Computed values

- Ti3AlO6 (#14): r²SCAN atomic volume 9.9 A^3/atom
- VSI (#12): HSE06 calculated band gap 0.98 eV
- SnFeAs (#31): r2SCAN+rVV10 density ρ 7.40 g/cm3, energy above the convex hull of competing phases 126 meV atom⁻¹, cohesive energy per atom 3.78 eV per atom, density of states at the Fermi level 0.20 per eV per atom
- Tb2Mo2Fe15 (R-3m): r²SCAN atomic volume 14.1 A^3/atom
- Bi4Lu2Sr4BaO18 (#4): r2SCANh calculated band gap 1.38 eV
- MgNb2N4 (R-3m): r²SCAN atomic volume 10.4 A^3/atom
- Mn2K2O3 (#14): r2SCAN+U atomic volume 15.9 A^3/atom
- FeVP (#62), (013) surface plane: r²SCAN specific surface energy 2.22 J/m^2
- yttrium phosphate (#115): r²SCAN ε∞ (r2SCAN) 2.55
- Cr2CoCuTe6 (#189): r2SCAN+rVV10 calculated band gap 0.00 eV
- YGaMoO6 (P21): r²SCAN formation energy -2.61 eV per atom
- perovskite rubidium manganese fluoride: r2SCAN+U net spin moment 0.00 μB/atom
- SnFe4La2Ge3 (#38): PBEsol net spin moment 0.00 μB/atom
- Ca3GeS2 (#63): the RPA on formation and cohesion (on r2SCAN's orbitals) formation energy E_f at the RPA level -1.80 eV per atom, RPA cohesive energy 4.13 eV per atom
- Ru3VSi2 (#164), (11-20) surface plane: r²SCAN specific surface energy 1.98 J/m^2
- AlFeMn2O6 (#146): r2SCAN+U density ρ 4.91 g/cm3, energy above the convex hull of competing phases 56 meV atom⁻¹
- FeZnBi2Te5 (#12): r2SCAN+rVV10 atomic volume 30.9 A^3/atom
- NbZrAg3S5 (#143): r2SCAN+rVV10 formation energy -0.91 eV per atom
- Ba3MgTe4 (Pnma): r²SCAN atomic volume 41.3 A^3/atom
- Pt5Sr3Ba (#36): r²SCAN formation energy -0.90 eV per atom
- NbMg2N3 (#63): r²SCAN density ρ 4.86 g/cm3, energy above the convex hull of competing phases 175 meV atom⁻¹, cohesive energy per atom 5.10 eV per atom
- Hf2NiSrO6 (#139): r2SCAN+U max. atomic moment 1.67 μB, magnetisation μ0M 0.00 T, energy by which FM order is favored over the best competing order -4 meV per magnetic atom
- Sr4FeCu2ZnGe4 (P3m1): r²SCAN energy by which FM order is favored over the best competing order -105 meV per magnetic atom
- FeCr2P3 (#14), (102) surface plane: r²SCAN specific surface energy 1.75 J/m^2
- Ba2NaB17C (#8): r²SCAN energy above the convex hull of competing phases 29 meV atom⁻¹
- KV2I6 (C2/m): r2SCAN+U+rVV10 formation energy -0.85 eV per atom
- CdZnSn2Sb4 (Pc): r2SCAN+rVV10 density ρ 5.73 g/cm3, energy above the convex hull of competing phases 16 meV atom⁻¹, cohesive energy per atom 2.69 eV per atom
- Cu2SrF6 (#62): r²SCAN atomic volume 13.4 A^3/atom
- Be4SiN4 (Pmm2), (010) surface: r²SCAN (remark: may be polar) specific surface energy 3.00 J/m^2
- Cr2WV (#164): r²SCAN formation energy -0.02 eV per atom
- FeLu4SbO10 (#6): r2SCAN+U formation energy -3.12 eV per atom
- Be2VMg (#25): r²SCAN atomic volume 13.0 A^3/atom